DFT results

ordered MgSb0.5As1.5 (Cmc21, #36) (at 1.5 GPa) was studied in HSE06, where its a-axis length equals 12.76 angstrom, its b-axis length equals 7.305 angstrom, its cell length c equals 6.887 angstrom, its ρ equals 4.089 g/cm^3, its mean nearest-neighbour (NN) spacing equals 2.556 angstrom and its shortest Sb nearest-neighbour distance equals 2.525 angstrom.